DFT results

Lu5Si3 (P6_3/mcm, hexagonal), geometry optimized at the r²SCAN level by PBEsol + Boltzmann transport with a constant mean free path (remark: the same calculation in r2SCAN missed its lab check) => normal Hall coefficient at 295 K (low field along a, negative for n-type conduction) -4.30 ×10⁻¹⁰ m³/C, normal Hall coefficient at 295 K in a weak magnetic field parallel to c (negative for n-type conduction) -28.0 ×10⁻¹⁰ m³/C, ordinary Hall effect (OHE) coefficient averaged over orientations at 295 K (weak field, negative for electrons) -12.2 ×10⁻¹⁰ m³/C
polar o-phase (Pca21) ZrO2 (011) film with 8 layers of metal ions and vacuum on both sides, 1 by 2 cell, polar axis c, positive face takes up 3 OH⁻ and negative face an equal number of H⁺ per 76 Å² cell by one-shot HSE06 on r²SCAN+rVV10 orbitals and geometries (remark: not checked against measurements; includes the effect of the field from its faces' net charge; it may have no barrier to the lower form; only metastable) => slab energy in excess of the bulk crystal and free H2O at 0 K, divided by the total area of both surfaces 0.892 J/m^2, energy measured from the monoclinic (P21/c) bulk and a reservoir of free H2O at 0 K 325.7 meV per cation
CH3NHCH2C* → CH3NHCHC* + H* on Ni(111) by harmonic transition-state theory on optB88-vdW//rev-vdW-DF2 (remark: the same calculation in rev-vdW-DF2 missed its lab check on barriers) => log10 kf(200 °C) in s⁻¹ 6.3, log10 kf(300 °C) in s⁻¹ 7.5, log10 kf(400 °C) in s⁻¹ 8.3, 300 °C reverse rate constant per site at unit coverages, log10(k/s⁻¹) 5.6
C (Fd-3m, cubic), B-vacancy complex (BC–VC), charge state -1, S = 1, approximately C_3v symmetry by DD-PBE0 on HSE06 geometries => total spin population on the B atoms -0.07 electrons, total spin population on the C atoms 2.06 electrons
gas-phase dissociative ionization e⁻ + BH(NMe2) → BH⁺ + NMe2 + 2 e⁻ by ωB97M-V//ωB97X-D3(BJ) (remark: not checked against measurements) => thermochemical onset at 0 K 14.31 eV
reaction VOF3(g) + e⁻ → VF3⁻(g) + O(g) by r²SCAN-D4//ωB97X-D3(BJ) (remark: not checked against measurements) => thermochemical onset at 0 K 4.76 eV
isolated neutral Ca–Mo atom pair, lowest electronic state identified by scalar-relativistic r²SCAN => energy difference ΔE between the second-lowest and lowest electronic configurations found at a separation of 2 Å 0.27 eV, energy difference ΔE between the second-lowest and lowest electronic configurations found at a separation of 2.2 Å 0.45 eV, energy difference ΔE between the second-lowest and lowest electronic configurations found at a separation of 2.4 Å 0.29 eV, energy difference ΔE between the second-lowest and lowest electronic configurations found at a separation of 2.6 Å 0.05 eV, energy difference ΔE between the second-lowest and lowest electronic configurations found at a separation of 2.8 Å 0.44 eV
InGaZnO4 (amorphous, quench rate = 3 K/ps), O atom (neighbours Ga at 1.85 Å (which has 4 O), Ga at 1.96 Å (4 O), In at 2.17 Å (6 O); 2.79 Å from the defect) at an O vacancy (charge +1; the missing O was bonded to 1 Ga and 2 Zn; nearest metals Ga at 1.5 Å, Zn at 2.0 Å, Zn at 2.0 Å, Ga at 2.9 Å and Ga at 3.0 Å) by r2SCAN (remark: not checked against measurements; a learned potential made the glass; this form is never the stable one in HSE06) => oxygen-17 isotropic hyperfine coupling (HFC) -35.6 MHz, smallest-magnitude principal value of the ¹⁷O hyperfine tensor -25.7 MHz, ¹⁷O hyperfine tensor eigenvalue of second-largest magnitude -25.8 MHz, largest-magnitude ¹⁷O A-tensor principal component -55.3 MHz
TaN (P-6m2), Ag migration by the vacancy mechanism, on Ta's site, paired with a vacancy of Ta by optB86b-vdW on r²SCAN geometries (remark: not checked against measurements) => binding energy of the solute–vacancy pair (positive values mean binding) 0.64 eV
Ag (Fm-3m, cubic), O–vacancy complex by PBEsol on rescaled r²SCAN geometries (remark: not checked against measurements) => base-10 logarithm of the number of vacancies per host atom needed to bind half of the oxygen atoms at 100 °C -10.3, base-10 logarithm of the number of vacancies per host atom needed to bind half of the oxygen atoms at 400 °C -6.3, base-10 logarithm of the number of vacancies per host atom needed to bind half of the oxygen atoms at 800 °C -4.5
C substituting for one Si atom at a depth of 0.4 Å in Si-terminated ZrSi2(021), axes c < a < b, C relaxes off the site by rev-vdW-DF2 (remark: this method missed its lab check on pure metals; metastable, as the impurity lies lower away from the site) => substitutional incorporation energy (C supplied by gaseous CH4 minus 2 H2, displaced Si going to crystalline Si) 3.27 eV, segregation energy relative to the equivalent site 5.3 Å below the surface (negative if this site is favored) -0.99 eV
step in which adsorbed RhCl(PF3)2 and adsorbed B react to give adsorbed Rh(PF3)2 and adsorbed BCl on Rh(111) by rev-vdW-DF2 (remark: this method missed its lab check) => E_act vs. separately adsorbed reactants 0.40 eV